According to r2SCAN, Ag2BaMgO8V2 (P-3, no. 147) (+2.25% [1-100] uniaxial strain, lateral dimensions fixed) has a ΔE vs. the undeformed cell of 3.268 meV/atom and a uniaxial normal stress (compression negative) of 3.340 GPa.
At the LDA level, MgPb3Se2Te2 (R3m, no. 160) ((10-10) in-plane biaxial strain of -1%) shows a ΔE vs. the undeformed cell of 1.526 meV/atom and a mean in-plane normal stress in the tension-positive convention of -0.851 GPa.
According to r2SCAN, AuH5Rb2 (I4mm, no. 107) ((001) in-plane biaxial strain of +3.6%) has a ΔE vs. the undeformed cell of 3.348 meV/atom and a mean in-plane normal stress in the tension-positive convention of 0.733 GPa.
According to PBEsol+D3, BrCs3F2 (P-3m1, no. 164) ((10-10) in-plane biaxial strain of -1.5%) has a ΔE vs. the undeformed cell of 1.344 meV/atom and a mean in-plane normal stress in the tension-positive convention of -0.463 GPa.
At the r2SCAN level, LaO6PbSb (P312, no. 149) ((11-20) in-plane biaxial strain of +2%) shows a ΔE vs. the undeformed cell of 5.968 meV/atom and a mean in-plane normal stress in the tension-positive convention of 3.154 GPa.
According to r2SCAN, CdSiP2 (I-42d) (+1% uniaxial strain along [100]) has a ΔE vs. the undeformed cell of 0.548 meV/atom and a uniaxial normal stress (compression negative) of 0.835 GPa.
At the MACE-MPA-0 (machine-learned potential) level, Ag2S4SiZn (Pc, no. 7) ((010) in-plane biaxial strain of +3%, no out-of-plane cell relaxation) shows a ΔE vs. the undeformed cell of 15.39 meV/atom and a mean in-plane normal stress in the tension-positive convention of 3.545 GPa.
According to PBEsol, wurtzite OZn (+2% uniaxial deformation along [11-20]) has a ΔE vs. the undeformed cell of 1.663 meV/atom and a uniaxial normal stress (compression negative) of 2.278 GPa.
According to PET-MAD-S 1.6 (machine-learned potential), MoNi (Pmma, no. 51) (strained +6.75% in shear between [001] and [100]) has a ΔE vs. the undeformed cell of 19.21 meV/atom and a shear stress σ_s of 7.048 GPa.
At the mBEEF level, GeO4Zr (Cmmm, no. 65) ((010) in-plane biaxial strain of -0.75%) shows a ΔE vs. the undeformed cell of 4.044 meV/atom and a mean in-plane normal stress in the tension-positive convention of -5.235 GPa.
According to r2SCAN, AgCd2InS4 (I-42m, no. 121) ((001) in-plane biaxial strain of -4.5%, no out-of-plane cell relaxation) has a ΔE vs. the undeformed cell of 44.54 meV/atom and a mean in-plane normal stress in the tension-positive convention of -7.006 GPa.
According to PET-OMat-S (machine-learned potential), CaCdMg2O4 (Cmmm, no. 65) ((001) in-plane biaxial strain of +3%) has a ΔE vs. the undeformed cell of 16.01 meV/atom and a mean in-plane normal stress in the tension-positive convention of 6.951 GPa.
According to PBEsol, Al4Ge3P4Si (Cm, no. 8) ((001) in-plane biaxial strain of +1%) has a ΔE vs. the undeformed cell of 2.238 meV/atom and a mean in-plane normal stress in the tension-positive convention of 1.680 GPa.
At the r2SCAN level, SrBi2O6 (P-31m) (+4.5% biaxial strain in the (10-10) plane, other dimensions held) shows a ΔE vs. the undeformed cell of 32.47 meV/atom and a mean in-plane normal stress in the tension-positive convention of 6.497 GPa.
At the PBEsol+D3(BJ) level, BrCl4IRb2Se (I4mm, no. 107) ((110) in-plane biaxial strain of +1.2%) shows a ΔE vs. the undeformed cell of 0.385 meV/atom and a mean in-plane normal stress in the tension-positive convention of 0.357 GPa.
At the r2SCAN+D3(BJ)-ATM+SOC level, ζ′-Au5Sn (-0.75% uniaxial deformation along [0001]) (remark: doubtful: the k-mesh, or the interpolation on it, may be too coarse) shows a ΔE vs. the undeformed cell of 0.349 meV/atom and a uniaxial normal stress (compression negative) of -0.885 GPa.
According to rev-vdW-DF2, BaCuGaPd (R3m, no. 160) ((0001) in-plane biaxial strain of -3%) (remark: doubtful) has a ΔE vs. the undeformed cell of 18.66 meV/atom.
At the PET-OMat-S (machine-learned potential) level, MnPbPd2 (Fm-3m, no. 225) ((001) in-plane biaxial strain of +1.2%) shows a ΔE vs. the undeformed cell of 0.211 meV/atom and a mean in-plane normal stress in the tension-positive convention of 0.152 GPa.
According to r2SCAN+D3(BJ), PtS3SeTi (P3m1, no. 156) ((0001) in-plane biaxial strain of +1.6%, no out-of-plane cell relaxation) has a ΔE vs. the undeformed cell of 6.040 meV/atom and a mean in-plane normal stress in the tension-positive convention of 2.978 GPa.
At the PBEsol level, AcHgIO6 (P312, no. 149) ((10-10) in-plane biaxial strain of +3%) shows a ΔE vs. the undeformed cell of 9.501 meV/atom and a mean in-plane normal stress in the tension-positive convention of 3.230 GPa.
At the PET-OMat-S (machine-learned potential) level, Al3P2Sb (I-4m2, no. 119) ((001) in-plane biaxial strain of +2%, no out-of-plane cell relaxation) shows a ΔE vs. the undeformed cell of 8.741 meV/atom and a mean in-plane normal stress in the tension-positive convention of 2.822 GPa.
At the LDA level, HgLi2SeSnTe3 (Cm, no. 8) (+0.8% uniaxial deformation along [010]) shows a ΔE vs. the undeformed cell of 0.227 meV/atom and a uniaxial normal stress (compression negative) of 0.314 GPa.
At the rVV10 level, AlGaI6Sn (R3, no. 146) (+1% uniaxial deformation along [1-100]) shows a ΔE vs. the undeformed cell of 0.231 meV/atom and a uniaxial normal stress (compression negative) of 0.172 GPa.
According to PET-OMat-S (machine-learned potential), Ba2IrO4 (I4/mmm) (+1.2% shear strain between [100] and [001]) has a ΔE vs. the undeformed cell of 0.300 meV/atom and a shear stress σ_s of 0.517 GPa.